At the PBEsol level, a (001)-oriented NaNiSe2 surface (C2/c, no. 15) (4.9 Å slab) shows an average nearest-neighbour interatomic distance of 2.388 Å, a slab thickness d between the centres of the outermost atoms of 3.687 Å and a min. internuclear distance of 2.193 Å.
At the r2SCAN level, a neutral silicon-on-nickel antisite in CoNiGeSi (Pmn21, no. 31) (pure-element reservoirs, 32-atom supercell) (remark: doubtful: it includes the strain energy of another functional's geometry) shows a formation energy of 2.00 eV.
At the PBEsol+D3(BJ) level, a (10-10)-oriented Ga5AlN6 surface (P31m, no. 157) (9.5 Å slab) shows a calculated E_gap of 2.09 eV.
At the PBE level, a (10-10)-oriented HfNb2Zr3C3N3 surface (P31m, no. 157) (14.3 Å slab) shows an average nearest-neighbour interatomic distance of 2.192 Å, a slab thickness d between the centres of the outermost atoms of 12.77 Å and a min. internuclear distance of 2.022 Å.
According to LDA, a freestanding sheet of ordered SnS1.5Se0.5 (Pmn21, no. 31) (1L) has a heat of formation of -0.44 eV atom⁻¹.
At the PBE+D3(BJ) level, a freestanding sheet of ZrSn3S8 (P2/m, no. 10) (1L) shows a conduction band minimum below the vacuum level of 5.83 eV.
According to PBE, a (001)-oriented ordered Hf0.5Ti0.5O2 surface (P2/c, no. 13) (10.2 Å slab) has a conduction band minimum below the vacuum level of 3.87 eV.
At the r2SCAN level, Ti6CN5 (P2/m, no. 10) shows a D(E) averaged from about 0.4 eV below to about 0.4 eV above EF of 0.383 states/eV per atom.
According to vdW-DF-cx, the (11-20) surface of IrCu (R-3m) (4.0 Å film) has a surface energy per unit area of 3.13 J/m².
According to PBE+D3(BJ), Cd substituting for Al (site 2 of 3) in Ga5Al3Se8 (P3m1) (8.33% Cd) has an a-axis length of 3.775 Å, a c lattice constant of 31.76 Å, a doped-site bond distance d_avg, averaged over the 4 nearest neighbours of 2.606 Å and a change in cell volume per atom of 0.086 %.
At the PBEsol level, an aluminum substitutional on silicon (site 3 of 5) in ordered W0.6Mo0.4Si2 (C2/m, no. 12) (5% Al doping) (remark: doubtful) shows a D(E) averaged from about 0.4 eV below to about 0.4 eV above EF of 0.157 states/eV per atom.
At the rVV10 level, a freestanding sheet of 3R-gallium(II) selenide (2-layer slab) shows an ionisation energy of 5.58 eV. In the lab, GaSe (phase not stated) shows an ionisation energy of 5.4 eV.
According to PBE, a (010)-oriented InScAl2O6 surface (P21/c, no. 14) (10.3 Å slab) has a conduction band minimum below the vacuum level of 4.34 eV.
At the PBE+D3(BJ) level, a freestanding sheet of ordered PtS0.5Se1.5 (P2/m, no. 10) (2-layer slab) shows a vacuum work function of 4.64 eV.
According to r2SCAN, Pb2FeNbO6 (Pmm2, no. 25) (remark: not the ground state; doubtful: it relaxed to a cell whose proportions differ from the given one's by over 8%) has a largest on-site spin moment of 4.078 μ_B. In the lab, PbFe0.5Nb0.5O3 (alloy, rhombohedral perovskite, R3) shows an ordered moment of 0.8 μB (polycrystal, for Fe, 77 K, neutron diffraction).
At the PBE+D4 level, Be4SeS3 (P-43m) (remark: doubtful: it includes the strain energy of another functional's geometry) shows a ΔE_mix vs. F-43m BeSe and F-43m BeS of 12.09 meV per atom.